Computed values

| compound | space group | theory | remark | top zone-centre optical mode [1/cm] |
|---|---|---|---|---|
| CsYCdBr₆ | P312 | PET-OMAD-S (machine-learned potential) | without LO-TO splitting | 201 |
| InGaWO₆ | P-42₁m | PET-OMat-S (machine-learned potential) | without LO-TO splitting | 804 |
| Sc2Pd3Sn2 | R3m | PET-OMat-S (machine-learned potential) | without LO-TO splitting | 219 |
| ordered Ta₂W₀.₅Mo₂.₅ | P4/mmm | EAM (force field) | without LO-TO splitting | 228 |
| Zr₆InC | R-3 | PET-OMAD-S (machine-learned potential) | without LO-TO splitting | 591 |
| RuRhTe₄ | P2₁/c | PBEsol | without LO-TO splitting | 226 |
| Nb4Mo | I4/m | MACE-MPA-0 (machine-learned potential) | without LO-TO splitting | 214 |
| LaRh4Sn6 | I-42m | PET-OMat-S (machine-learned potential) | without LO-TO splitting | 225 |
| FePt2Ga | I4/mmm | r2SCAN | without LO-TO splitting | 228 |
| CoPt₂Pd | P4/mmm | MACE-MPA-0 (machine-learned potential) | without LO-TO splitting | 209 |
| SrRh₂O₆ | P-31m | MACE-MPA-0 (machine-learned potential) | without LO-TO splitting | 572 |
| Mg2Au3Bi | P4/mmm | PBEsol | without LO-TO splitting | 257 |